First-principles data

When the second transition state in the aqueous cleavage of the Si-O bond of Si(CH3)2F-OSiH3 (a cluster model of a low-k organosilicate) by HF2⁻ (3 further explicit waters, etchant at 1 mol/L, associative path; at this point: Si-O breaks and H transfer) is calculated with B3LYP-D4/C-PCM, the Si–O distance to the leaving group is 2.030 Å and the unsigned wavenumber of the imaginary mode is 115 1/cm.
We ran B3LYP-D4/C-PCM on the second transition state in the aqueous cleavage of the Si-O bond of Si(OH)2F-OH by HF (3 further explicit waters, etchant at 1 mol/L, associative path; at this point: H transfer) and found that its Si–O distance to the leaving group is 1.711 Å and its unsigned wavenumber of the imaginary mode is 341 1/cm.